* SrMnF6 (R-3m), (11-20) surface, 3.6 Å film: HSE06 hybrid DFT calculated band gap 5.4 eV
* Ti3NbFe2 intermetallic (P4/mmm, no. 123), (110) surface plane, 4.1 Å thick layer: MGGAC calculated band gap 0.0 eV